First-principles data

Within r2SCAN+rVV10, a surface Ge atom (bonded to 3 Ge, and to C of the adsorbate; 0.5 Å below the adsorbate-free surface's top heavy atom) beside intact adsorbed acetylacetone (enol) on clean (100) surface of germanium with p(2×2) ordering of buckled dimers (surface coverage 0.78 nm⁻²) is found to have a smallest bond length d(Ge–Ge) of 2.44 Å, a length of the longest germanium–germanium bond of 2.48 Å and a d(Ge–C_ads) of 2.05 Å.